Computed values

clean (110) surface of InP following HCl adsorption to a coverage of 2.0 molecules/nm², reaction HCl(g) → HCl(surface, split or whole), 1.47 nm² slab cell
functional: RPBE//r2SCAN+rVV10
remark: r2SCAN+rVV10 missed its lab check on metals
mean reaction energy (from zero up to this coverage): -1.09 eV
mean reaction energy (from 0.7 per nm² up to this coverage): -1.13 eV

Si0.5Ge0.5(100)-(2×1), one H on each dimer atom, with 3.3 H nm⁻² subsequently substituted by Cl, reaction H(surface) + 1/2 Cl2(g) → Cl(surface) + 1/2 H2(g), 1.23 nm² slab cell
functional: HSE06//r2SCAN+rVV10
remark: r2SCAN+rVV10 missed its lab check on metals; one random arrangement of the alloy
mean reaction energy (from zero up to this coverage): -1.64 eV

rearranged form of amorphous Si3N4 with NH2 and NH, after adsorbing 6.9 HF per nm², reaction HF(g) → HF(surface, split or whole), 1.16 nm² cell
functional: RPBE//r2SCAN+rVV10
remark: not checked against measurements; a rebuilt layer, which a real surface needn't reach; its edge-sharing tetrahedra may be unusually reactive; one patch of a glass that a learned potential made
mean reaction energy (from zero up to this coverage): -1.48 eV
mean reaction energy (from 5.2 per nm² up to this coverage): -0.99 eV

H-covered Ge(100) at 4.7 H atoms/nm², starting from the clean p(2×2) buckled-dimer surface, reaction 1/2 H2(g) → H(surface), 1.28 nm² slab cell
functional: RPBE//r2SCAN+rVV10
remark: r2SCAN+rVV10 missed its lab check on metals
mean reaction energy (from zero up to this coverage): -0.37 eV
mean reaction energy (from 3.1 per nm² up to this coverage): -0.42 eV

rearranged configuration of the OH-covered amorphous InGaZnO4 surface after exchange of 6.9 OH groups per nm² for F, reaction OH(surface) + 1/2 F2(g) → F(surface) + 1/2 O2(g) + 1/2 H2(g), 1.16 nm² slab cell
functional: r2SCAN+rVV10
remark: not checked against measurements; one patch of a glass that a learned potential made
mean reaction energy (from zero up to this coverage): -0.47 eV

hydroxylated m-HfO2(-111) (2.3 nm⁻² terminal OH, 2.3 nm⁻² bridging OH) with 0.8 nm⁻² adsorbed HF, reaction HF(g) → HF(surface, split or whole), 1.31 nm² slab cell
functional: rev-vdW-DF2//r2SCAN+rVV10
remark: not checked against measurements
mean reaction energy (from zero up to this coverage): -1.82 eV

previously adsorbate-free (111) face of bixbyite-structure In2O3 carrying 13.5 hydrogen adatoms per square nanometer, reaction H(g) → H(surface), 1.78 nm² slab cell
functional: RPBE//r2SCAN+rVV10
remark: not checked against measurements; a rebuilt layer, which a real surface needn't reach; electrons probably enter the slab's conduction band, so it's sensitive to the cell and method
mean reaction energy (from zero up to this coverage): -2.36 eV

Si(100)-(2×1), with one OH and one H on each dimer, and every OH on the same side of the row, after replacing 2.5 OH per nm² by F, reaction OH(surface) + HF(g) → F(surface) + H2O(g), 1.18 nm² cell
functional: RPBE//r2SCAN+rVV10
remark: r2SCAN+rVV10 missed its lab check on metals
mean reaction energy (from zero up to this coverage): -0.39 eV
mean reaction energy (from 1.7 per nm² up to this coverage): -0.39 eV

initially clean Al(110) after adsorption of 2.2 F atoms per nm², reaction HF(g) → F(surface) + 1/2 H2(g), 0.90 nm² slab cell
functional: r2SCAN+rVV10
remark: this method missed its lab check
mean reaction energy (from zero up to this coverage): -1.73 eV

initially clean Ir(111) after adsorption of 3.9 I atoms per nm², reaction I(g) → I(surface), 0.76 nm² slab cell
functional: rev-vdW-DF2//r2SCAN+rVV10
remark: r2SCAN+rVV10 missed its lab check
mean reaction energy (from zero up to this coverage): -2.99 eV

initially clean Cu(100) after adsorption of 15.8 Br atoms per nm², reaction 1/2 Br2(g) → Br(surface), 1.01 nm² slab cell
functional: RPBE//r2SCAN+rVV10
remark: r2SCAN+rVV10 missed its lab check; a rebuilt layer, which a real surface needn't reach
mean reaction energy (from zero up to this coverage): -0.79 eV
mean reaction energy (from 11.8 per nm² up to this coverage): -0.28 eV

(-111) surface of monoclinic ZrO2, bare at first, after ligand exchange of 10.5 O per nm² at a ratio of 2 F per O, reaction O(surface) + 2 HF(g) → 2 F(surface) + H2O(g), 1.33 nm² slab cell
functional: rev-vdW-DF2//r2SCAN+rVV10
remark: not checked against measurements; a rebuilt layer, which a real surface needn't reach
mean reaction energy (from zero up to this coverage): -1.46 eV
mean reaction energy (from 6.8 per nm² up to this coverage): -1.11 eV

initially clean Ag(111) after adsorption of 13.9 Cl atoms per nm², reaction HCl(g) → Cl(surface) + 1/2 H2(g), 0.86 nm² slab cell
functional: rev-vdW-DF2//r2SCAN+rVV10
remark: r2SCAN+rVV10 missed its lab check; a rebuilt layer, which a real surface needn't reach
mean reaction energy (from zero up to this coverage): -0.38 eV

OH-terminated a-Al2O3 with 3.6 HF/nm² adsorbed (rearranged structure), reaction HF(g) → HF(surface, split or whole), 1.11 nm² slab cell
functional: rev-vdW-DF2//r2SCAN+rVV10
remark: not checked against measurements; a rebuilt layer, which a real surface needn't reach; one patch of a glass that a learned potential made
mean reaction energy (from zero up to this coverage): -1.36 eV
mean reaction energy (from 1.8 per nm² up to this coverage): -1.27 eV

rearranged form of bare β-Ga2O3(010), after replacing 0.7 O per nm² by 2 F each, reaction O(surface) + F2(g) → 2 F(surface) + 1/2 O2(g), 1.37 nm² cell
functional: rev-vdW-DF2//r2SCAN+rVV10
remark: not checked against measurements; a rebuilt layer, which a real surface needn't reach
mean reaction energy (from zero up to this coverage): -5.02 eV

TiN(100) slab, initially bare, with H surface coverage of 8.4 atoms per square nanometre, reaction H(g) → H(surface), 0.71 nm² slab cell
functional: r2SCAN+rVV10
remark: not checked against measurements; a rebuilt layer, which a real surface needn't reach
mean reaction energy (from zero up to this coverage): -2.31 eV

initially clean Ru(0001) after adsorption of 4.0 Br atoms per nm², reaction 1/2 Br2(g) → Br(surface), 0.76 nm² slab cell
functional: rev-vdW-DF2//r2SCAN+rVV10
remark: r2SCAN+rVV10 missed its lab check
mean reaction energy (from zero up to this coverage): -2.48 eV
mean reaction energy (from 1.3 per nm² up to this coverage): -2.49 eV

RuAl(110) slab, initially bare, with I surface coverage of 4.0 atoms per square nanometre, reaction 1/2 I2(g) → I(surface), 1.00 nm² slab cell
functional: RPBE//r2SCAN+rVV10
remark: r2SCAN+rVV10 missed its lab check; r2SCAN+rVV10's magnetism here may be an artefact
mean reaction energy (from zero up to this coverage): -1.63 eV
mean reaction energy (from 1.0 per nm² up to this coverage): -1.62 eV

fluorine-modified NiSi(010) (initially bare, 0.9 adsorbed F/nm², Pnma indexing with b as the smallest lattice constant), reaction HF(g) → F(surface) + 1/2 H2(g), 1.13 nm² slab cell
functional: RPBE//r2SCAN+rVV10
remark: not checked against measurements; a rebuilt layer, which a real surface needn't reach; the starting surface has a lower form
mean reaction energy (from zero up to this coverage): -1.46 eV

originally bare (010) face of alpha-MoO3 with 5.4 oxygen atoms removed per square nanometer and 2 F put in place of each, reaction O(surface) + F2(g) → 2 F(surface) + 1/2 O2(g), 1.29 nm² slab cell
functional: rev-vdW-DF2//r2SCAN+rVV10
remark: not checked against measurements; a rebuilt layer, which a real surface needn't reach; the slab may be too thin
mean reaction energy (from zero up to this coverage): -3.35 eV

anatase TiO2 (001), hydroxylated with 4.7 terminal OH per nm², at a HF coverage of 6.2 per nm², reaction HF(g) → HF(surface, split or whole), 1.28 nm² slab cell
functional: RPBE//r2SCAN+rVV10
remark: not checked against measurements; a rebuilt layer, which a real surface needn't reach
mean reaction energy (from zero up to this coverage): -0.66 eV
mean reaction energy (from 4.7 per nm² up to this coverage): -0.47 eV

initially clean Mo(110) after adsorption of 14.3 Br atoms per nm², reaction HBr(g) → Br(surface) + 1/2 H2(g), 0.84 nm² slab cell
functional: RPBE//r2SCAN+rVV10
remark: r2SCAN+rVV10 missed its lab check; a rebuilt layer, which a real surface needn't reach
mean reaction energy (from zero up to this coverage): -0.63 eV

structurally rearranged fluorine-bearing amorphous SiO2 with 2.8 oxygen atoms per square nanometer each replaced by 2 F, reaction O(surface) + F2(g) → 2 F(surface) + 1/2 O2(g), 1.45 nm² slab cell
functional: r2SCAN+rVV10
remark: not checked against measurements; one patch of a glass that a learned potential made
mean reaction energy (from zero up to this coverage): -4.25 eV

hydroxylated wz-ZnO(0001) with a bridging OH density of 5.6 nm⁻², after HF adsorption to 0.9 nm⁻², reaction HF(g) → HF(surface, split or whole), 1.08 nm² slab cell
functional: rev-vdW-DF2//r2SCAN+rVV10
remark: not checked against measurements; a rebuilt layer, which a real surface needn't reach; the polar slab has an unscreened field
mean reaction energy (from zero up to this coverage): -1.63 eV